## RuTaVW [P4mm], -1.5% axial strain in the [110] direction
DFT-HSE06 results
remark: without LO-TO splitting
top zone-centre optical mode: 324 cm^-1

## Ca<sub>4</sub>OS<sub>3</sub> [Pmn2<sub>1</sub>], sheared by +2.4% between the [100] and [010] axes
PET-MAD-S 1.6 (machine-learned potential) results
lowest zone-centre optic mode frequency (negative when imaginary): 49.08 cm^-1

## Br<sub>4</sub>CoCu<sub>2</sub> [I-42m]
DFT-HSE06 results
theoretical VBM–CBM gap: 2.78 eV

## lithium niobite (LiNbO<sub>2</sub>), +3% axial strain in the [11-20] direction
MN12-SX results
theoretical E<sub>g</sub>^dir: 2.200 eV